Task: estimate the DFT (r2SCAN) result for ZrTa5C6 in C2/m.
Answer: formation energy from the elements -0.75 eV/atom

Task: estimate the DFT (r2SCAN) result for orthorhombic ordered Ga0.2Al0.8Sb in #44.
Answer: effective mass of electrons 0.22 m_e

Q: What does DFT (r2SCAN) give for orthorhombic GaMg3Li in #63?
A: The magnetization M is 0.00 Bohr magnetons per atom.

Q: What does isotropic Eliashberg theory in r²SCAN give for Zr8C5 in R-3m?
A: The isotropic Eliashberg T_c (r2SCAN, SOC-corrected where applicable) is 0.0 K.

Task: estimate the DFT (r2SCAN) result for the (0001) surface plane of rhombohedral PbTiB2O6 in #148.
Answer: surface energy γ 0.40 J/m²

Q: What does DFT (r2SCAN) give for AuInAl in F-43m?
A: The shear modulus is 28 GPa and the modulus of elasticity is 76 GPa.

Task: estimate the hybrid DFT (HSE06) result for SnGe2O6 in C2/c.
Answer: formation energy from the elements -1.64 eV/atom

Task: estimate the hybrid DFT (HSE06) result for vysotskite (palladium(II) sulfide).
Answer: magnetization M 0.00 Bohr magnetons per atom

Task: estimate the self-consistent phonons (a learned potential corrected by r²SCAN, on DFT's structure as the potential relaxed it when warm) result for triclinic Au2CuPO4 in #1.
Answer: F_vib(300 K, SCPH, r2SCAN-corrected MLIP) 24.1 meV atom⁻¹ and anharmonicity score σ^A at 300 K from SCPH using an r2SCAN-corrected MLIP 0.26

Task: estimate the DFT (r2SCAN) result for the (100) surface of Ti6TaRh5 in Immm.
Answer: surface energy γ 2.15 J/m²

Task: estimate the hybrid DFT (HSE06) result for monoclinic Cr2MnK2S6 in #8.
Answer: calculated band-gap energy 1.27 eV

Q: What does DFT-PBEsol give for antiperovskite InLa3C?
A: The volumetric mass density is 6.55 g/cm³, the ΔE vs. competing phases is 29 meV atom⁻¹ and the N(E_F) is 0.72 per eV per atom.

Task: estimate the DFT (r2SCAN) result for the (210) surface plane of cubic PbS2 (lead(IV) sulfide) in #227 (remark: perhaps lowered by a distortion).
Answer: surface energy γ 0.06 J/m²

Q: What does DFT (r2SCAN) give for monoclinic Ti2CoS4 in #12?
A: The shear modulus is 60 GPa and the modulus of elasticity is 146 GPa.

Task: estimate the HSE06 with spin-orbit coupling where it matters, averaged at 300 K, over all directions result for Ag2CdSnSeS3 in Pc (carriers: holes).
Answer: HSE06 mean hole effective mass m_h* 1.12 m_e

Q: What does DFT (r2SCAN) give for orthorhombic TiO(SO4) (titanium(IV) oxysulfate) in #62?
A: The magnetization M is 0.00 Bohr magnetons per atom.